Formula	Symmetry	Functional	E(VB) − E(VB−1) [eV]
In2O3	C2/m	r2SCAN	0.01
CaZrGeO5	P-1	r2SCAN	0.03
La2AuS4	P21/c	r2SCAN	0.00
C20H10F8O4	P-1	r²SCAN+rVV10	0.01